When a surface Ru atom (bonded to 9 Ru, and to Ta of the adsorbate; level with the adsorbate-free surface's top heavy atom) beside intact adsorbed Ta(NMe2)5 on clean Ru(0001) (coverage 0.99 × 10¹⁴ cm⁻²) is calculated with PBEsol ΔSCF on r2SCAN+rVV10 geometries (remark: its lab check passed, but had no case like this; at best metastable, as a reacted form is lower), the Ru 3d5/2 BE (vs. EF, one-point calibration to experiment) is 279.50 eV and the Ru 3d5/2 chemical shift referenced to the substrate's own Ru 3d5/2 line is -0.49 eV.